With r²SCAN, we obtain for RuVN2 (space group P-6m2) a cell volume per atom of 9.2 Å3/atom.